DFT results

Q: What does PET-OMat-S (machine-learned potential) give for ZrMo3Si2Ge2 (Pmm2) (12 GPa) (remark: doubtful: it relaxed to a cell whose proportions differ from the given one's by over 8%)?
A: The atomic volume is 15.3 Å^3/atom.